DFT results

| crystal | system | theory | remark | initial-state ΔBE(O 1s) vs. the O mean in the defect-free film [eV] | initial-state O 1s core-level binding energy shift relative to the same atom in the defect-free structure [eV] |
|---|---|---|---|---|---|
| amorphous In-Ga-Zn oxide (In:Ga:Zn = 1:1:4) | O atom (bonded to 2 In and 2 Zn; 3.67 Å from the defect) at an O vacancy with one H 3.6 Å away (charge -1; as H on metal; the missing O was bonded to 2 In and 2 Zn; the metals nearest to the vacant site are In at 1.8 Å, In at 2.1 Å, Zn at 2.3 Å, Zn at 2.4 Å and In at 3.5 Å) | r2SCAN meta-GGA | not checked against measurements; a learned potential made the glass; it may ionize in a larger cell; metals trap two of the electrons, and in HSE06 such forms are almost never as stable as charge +1; without the cell's charged background, about 0.2 eV higher per unit of positive charge; with the core hole its sign may differ | -0.37 | -0.48 |
| amorphous In-Ga-Zn-O (In:Ga:Zn = 10:1:1) | O atom (bonded to 3 In; 2.76 Å from the defect) at interstitial H (charge +1; as a hydroxyl; nearest metals In at 2.7 Å, In at 2.7 Å, In at 2.7 Å, In at 3.2 Å and In at 3.2 Å) | r2SCAN meta-GGA | not checked against measurements; a learned potential made the glass; the structure isn't a minimum in HSE06; without the cell's charged background, about 0.2 eV higher per unit of positive charge; with the core hole its sign may differ | -0.68 | 0.12 |
| In-Zn-O in the amorphous phase (In:Zn at. ratio 1:2) | O atom (bonded to 2 In and 2 Zn; 2.96 Å from the defect) at an O vacancy holding two H (charge +2; as one H on metal and a hydroxyl; the missing O was bonded to 2 In and 2 Zn; nearest metals In at 2.1 Å, Zn at 2.1 Å, Zn at 2.4 Å, In at 2.8 Å and Zn at 3.0 Å) | r2SCAN meta-GGA | not checked against measurements; a learned potential made the glass; without the cell's charged background, about 0.2 eV higher per unit of positive charge; with the core hole its sign may differ | 0.33 | 0.12 |
| amorphous In-Ga oxide (In:Ga = 1:2) | O atom (bonded to 3 In and 1 Ga; 2.77 Å from the defect) at an O vacancy holding one H (charge +1; as H on metal; the missing O was bonded to 2 Ga; nearest metals Ga at 1.8 Å, Ga at 2.0 Å, Ga at 2.7 Å, In at 3.3 Å and In at 3.6 Å) | r2SCAN meta-GGA | not checked against measurements; a learned potential made the glass; without the cell's charged background, about 0.2 eV higher per unit of positive charge; with the core hole its sign may differ | 0.68 | 0.10 |
| amorphous In-Ga oxide (In:Ga = 1:1) | O atom (bonded to 1 In and 3 Ga; 3.21 Å from the defect) at an O vacancy holding one H (charge -1; as H on metal; the missing O was bonded to 3 In and 1 Ga; nearest metals Ga at 1.7 Å, In at 2.0 Å, In at 2.4 Å, In at 2.7 Å and In at 2.9 Å) | r2SCAN meta-GGA | not checked against measurements; a learned potential made the glass; the structure isn't a minimum in HSE06; it may ionize in a larger cell; metals trap two of the electrons, and in HSE06 such forms are almost never as stable as charge +1; without the cell's charged background, about 0.2 eV higher per unit of positive charge; with the core hole its sign may differ | 0.11 | -0.11 |
| In-Zn-O in the amorphous phase (In:Zn at. ratio 2:1) | O atom (bonded to 2 In and 2 Zn; 3.03 Å from the defect) at an O vacancy (charge +2; the missing O was bonded to 3 In; nearest metals In at 2.1 Å, In at 2.5 Å, In at 2.8 Å, Zn at 3.0 Å and Zn at 3.3 Å) | r2SCAN meta-GGA | not checked against measurements; a learned potential made the glass; includes a lasting rearrangement of the glass; without the cell's charged background, about 0.2 eV higher per unit of positive charge; with the core hole its sign may differ | 0.23 | 0.09 |
| Ga-Zn-O in the amorphous phase (Ga:Zn at. ratio 2:1) | O atom (bonded to 2 Ga and 1 Zn; 3.49 Å from the defect) at interstitial H (charge -1; as H on metal; nearest metals Ga at 1.6 Å, Ga at 2.5 Å, Zn at 2.6 Å, Ga at 2.9 Å and Ga at 3.1 Å) | r2SCAN meta-GGA | not checked against measurements; a learned potential made the glass; usually not the lowest form at this charge; without the cell's charged background, about 0.2 eV higher per unit of positive charge; with the core hole its sign may differ | -0.33 | -0.04 |
| In-Ga-O in the amorphous phase (In:Ga at. ratio 2:1) | O atom (bonded to 1 In and 2 Ga; 2.61 Å from the defect) at interstitial H (charge -1; as a hydroxyl; nearest metals Ga at 2.3 Å, Ga at 2.4 Å, In at 2.6 Å, In at 2.8 Å and Ga at 3.0 Å) | r2SCAN meta-GGA | not checked against measurements; a learned potential made the glass; it may ionize in a larger cell; metals trap two of the electrons, and in HSE06 such forms are almost never as stable as charge +1; includes a lasting rearrangement of the glass; without the cell's charged background, about 0.2 eV higher per unit of positive charge; with the core hole its sign may differ | -0.24 | -0.21 |
| amorphous In-Ga-Zn-O (In:Ga:Zn = 4:1:1) | O atom (bonded to 1 In and 2 Zn; 2.51 Å from the defect) at interstitial H (charge -1; as H on metal; nearest metals Ga at 1.6 Å, Zn at 1.8 Å, In at 2.5 Å, Zn at 2.7 Å and Ga at 3.1 Å) | r2SCAN meta-GGA | not checked against measurements; a learned potential made the glass; usually not the lowest form at this charge; includes a lasting rearrangement of the glass; without the cell's charged background, about 0.2 eV higher per unit of positive charge; with the core hole its sign may differ | -0.88 | -0.14 |
| am-InGaZnO₄ | O atom (bonded to 2 In, 1 Ga and 1 Zn; 2.61 Å from the defect) at an O vacancy with one H 3.5 Å away (charge -1; as H on metal; the missing O was bonded to 3 In and 1 Ga; the metals nearest to the vacant site are In at 1.6 Å, In at 1.8 Å, In at 2.2 Å, Zn at 3.5 Å and Ga at 3.6 Å) | r2SCAN meta-GGA | not checked against measurements; a learned potential made the glass; metals trap two of the electrons, and in HSE06 such forms are almost never as stable as charge +1; without the cell's charged background, about 0.2 eV higher per unit of positive charge; with the core hole its sign may differ | 0.06 | 0.01 |
| amorphous In-Ga-Zn-O (In:Ga:Zn = 1:1:2) | O atom (bonded to 1 In, 1 Ga and 2 Zn; 2.74 Å from the defect) at an O vacancy holding two H (charge 0; as two H on metals; the missing O was bonded to 2 In and 2 Zn; nearest metals Zn at 1.8 Å, In at 2.2 Å, In at 2.4 Å, Zn at 2.6 Å and Ga at 3.3 Å) | r2SCAN meta-GGA | not checked against measurements; a learned potential made the glass; with the core hole its sign may differ | 0.45 | 0.21 |
| amorphous In-Ga-Zn-O (In:Ga:Zn = 3:2:1) | O atom (bonded to 3 In and 1 Zn; 3.78 Å from the defect) at interstitial H (charge +1; as a hydroxyl; nearest metals In at 2.5 Å, Zn at 2.5 Å, Zn at 2.8 Å, In at 2.9 Å and In at 3.0 Å) | r2SCAN meta-GGA | not checked against measurements; a learned potential made the glass; without the cell's charged background, about 0.2 eV higher per unit of positive charge; with the core hole its sign may differ | 0.61 | 0.23 |
| amorphous In-Ga-Zn-O (In:Ga:Zn = 3:1:1) | O atom (bonded to 3 In; 3.79 Å from the defect) at interstitial H (charge -1; as a hydroxyl; nearest metals In at 2.7 Å, In at 2.7 Å, In at 2.7 Å, In at 2.8 Å and Ga at 3.1 Å) | r2SCAN meta-GGA | not checked against measurements; a learned potential made the glass; metals trap two of the electrons, and in HSE06 such forms are almost never as stable as charge +1; includes a lasting rearrangement of the glass; without the cell's charged background, about 0.2 eV higher per unit of positive charge; with the core hole its sign may differ | 0.10 | 0.05 |
| amorphous In-Ga-Zn-O (In:Ga:Zn = 1:4:1) | O atom (bonded to 1 In and 2 Ga; 3.43 Å from the defect) at an O vacancy with one H 2.6 Å away (charge -1; as H on metal; the missing O was bonded to 1 In and 2 Ga; the metals nearest to the vacant site are Ga at 1.4 Å, In at 1.9 Å, Ga at 2.1 Å, Zn at 3.1 Å and Ga at 3.4 Å) | r2SCAN meta-GGA | not checked against measurements; a learned potential made the glass; metals trap two of the electrons, and in HSE06 such forms are almost never as stable as charge +1; without the cell's charged background, about 0.2 eV higher per unit of positive charge; with the core hole its sign may differ | -0.38 | -0.24 |
| Ga-Zn-O in the amorphous phase (Ga:Zn at. ratio 1:1) | O atom (bonded to 2 Ga and 1 Zn; 3.83 Å from the defect) at interstitial H (charge -1; as a hydroxyl; nearest metals Zn at 2.4 Å, Ga at 2.5 Å, Ga at 2.6 Å, Zn at 2.6 Å and Ga at 2.9 Å) | r2SCAN meta-GGA | not checked against measurements; a learned potential made the glass; metals trap two of the electrons; without the cell's charged background, about 0.2 eV higher per unit of positive charge; with the core hole its sign may differ | 0.20 | -0.19 |
| amorphous In-Zn oxide (In:Zn = 1:1) | O atom (bonded to 3 In and 1 Zn; 3.94 Å from the defect) at an O vacancy holding one H (charge -1; as H on metal; the missing O was bonded to 1 In and 2 Zn; nearest metals Zn at 1.7 Å, Zn at 1.9 Å, In at 2.1 Å, Zn at 3.3 Å and Zn at 3.5 Å) | r2SCAN meta-GGA | not checked against measurements; a learned potential made the glass; it may ionize in a larger cell; metals trap two of the electrons, and in HSE06 such forms are almost never as stable as charge +1; without the cell's charged background, about 0.2 eV higher per unit of positive charge; with the core hole its sign may differ | -0.03 | 0.05 |